{"compound": "GaSc2N3", "space_group": "C2/c", "method": "PET-OMAD-S+D3(BJ) (machine-learned potential)", "energy difference ΔE with respect to the Immm ordered configuration [meV atom⁻¹]": 3.887}
{"compound": "GeSi3O8", "space_group": "Cmmm", "method": "PW91", "remark": "doubtful: it includes the strain energy of another functional's geometry", "energy difference ΔE with respect to the Immm ordered configuration [meV atom⁻¹]": -2.462}